Calculated properties

When the (001) surface of CoC2O4·2H2O in C2/c (ending in 2 O over CH2, pattern: 1 of 2 that end so, from the bulk band edges) is calculated with r²SCAN+U+rVV10, the ionization potential (IP) is 7.73 eV.
We ran r²SCAN on a (210)-oriented surface of HfAs2 in No. 62 (Hf termination above As) and found that its outward displacement of the outermost Hf atoms relative to the slab centre is -0.36 Å.
When the neutral Cl vacancy in CsCl (CsCl-type, neutral, unpaired electrons: 1) is calculated with RPA+ on HSE06's orbitals (remark: this method missed its lab check), the E_f relative to half a free Cl2 molecule is 4.99 eV.
We ran RPA+ on r²SCAN's orbitals on In diffusing interstitially in ZnTe (zinc-blende, +3 charge state) (remark: In r2SCAN a form with the displaced host atom further from the guest, or the host further rearranged, lies up to 0.9 eV below the lowest compact form; this method missed its lab check) and found that its migration energy for three-dimensional diffusion is 0.64 eV.
When the H interstitial in KAu(IO3)4 in No. 5 is calculated with r²SCAN with HSE06 band edges (remark: further charges may be stable), the number of unpaired electrons per defect of charge +1 is 0.00 and the number of unpaired electrons per defect of charge 0 is 1.
We ran r²SCAN with HSE06 band edges on the O vacancy in NASICON-type NaHf2(AsO4)3 (frac. coords [0.01, 0.19, 0.19], Wyckoff symbol 36f) (remark: further charges may be stable) and found that its charge-state transition level (2+/0) referenced to the VBM is 1.88 eV and its charge-state transition level (2+/0) under the CBM is 4.32 eV.
We ran r²SCAN with HSE06 band edges on N replacing S in CdZn2S3 in No. 9 (position 4a, x/a = 0.11, y/b = 0.42, z/c = 0.37) (remark: further charges may be stable) and found that its acceptor ionization energy (0/1−) is 0.56 eV and its charge-state transition level (0/1−) under the CBM is 2.26 eV.
We ran r²SCAN on a (0001)-oriented surface of MnPtAl in No. 194 (PtAl termination above Mn) and found that its vacuum work function is 4.70 eV.